First-principles data

| Formula | Space group | System | Theory | Result |
|---|---|---|---|---|
| Fe₅CoPd₂Pt₂ | Pmm2, no. 25 | - | EAM (force field) | shear modulus (Hill average) 50.61 GPa; Young's modulus (Hill average) 138.5 GPa; highest zone-centre vibration of the computed cell 259.1 cm⁻¹; energy of mixing from Fe5CoPt4 and Fe5CoPd4 in the Pmmm structure 11.99 meV/atom; Poisson's ratio (Hill average) 0.369; longitudinal speed of sound in a polycrystal 4.449 km/s |
| silver gallium telluride | P2₁/c, no. 14 | (100)-oriented surface, film thickness 7.6 Å | HSE06 hybrid DFT | ionization potential 5.44 eV |
| C15 TiCo₂ | Fd3̄m, no. 227 | Ag_Co, 1/16 substitution | HSE06 hybrid DFT | density of states within about 0.4 eV of the Fermi level 0.894 states/eV per atom |
| Y₂Sc₄InN₇ | Imm2, no. 44 | neutral V_Sc (site 2 of 4), supercell size: 28 atoms, reference: pure elements | PET-OMat-S (machine-learned potential) | formation energy 8.92 eV |
| In₂CuAu₃Sn₃ | P3m1, no. 156 | (112̄0)-oriented surface, film thickness 4.6 Å | r2SCAN meta-GGA | surface energy 0.57 J/m² |
| wurtzite-stannite MgCu₂SiS₄ | - | Ga_Si, 1/4 substitution | GGA-PBEsol | substitution energy 0.49 eV |
| MgCd₂Ga | Cmcm, no. 63 | - | M06-SX | density of states within about 0.4 eV of the Fermi level 0.240 states/eV per atom |
| radium oxide | P6₃/mmc, no. 194 | (112̄0)-oriented surface, film thickness 7.8 Å | HSE06 hybrid DFT | surface energy 0.35 J/m² |
| AgSn | I4/m | - | mTASK | theoretical band gap 0.00 eV |
| tin arsenide | I4mm, no. 107 | (100)-oriented surface, film thickness 4.0 Å | WC | work function 4.57 eV |
| UWC₂ | Pnma, no. 62 | - | HSE06 hybrid DFT | density of states within about 0.4 eV of the Fermi level 0.506 states/eV per atom |
| thallium tin trichloride | P1̄, no. 2 | neutral Snᵢ, 30 atoms per supercell | r2SCAN+rVV10 | largest shift of a host atom 0.855 Å |
| TaNbCo3Cu | R3m | - | r2SCAN meta-GGA | density of states within about 0.4 eV of the Fermi level 1.240 states/eV per atom |
| cadmium stannate | C2/m, no. 12 | (100)-oriented surface, film thickness 10.0 Å | MACE-MPA-0 (machine-learned potential) | surface energy 0.55 J/m² |
| ScHf₅N₆ | C2/m, no. 12 | neutral Sc_Hf (site 1 of 3), 36 atoms per supercell | r2SCAN meta-GGA | density of states within about 0.4 eV of the Fermi level 0.278 states/eV per atom |
| Hf₂O | Pnnm, no. 58 | Se_O, 1/8 substitution | DFT-LDA | density of states within about 0.4 eV of the Fermi level 0.384 states/eV per atom |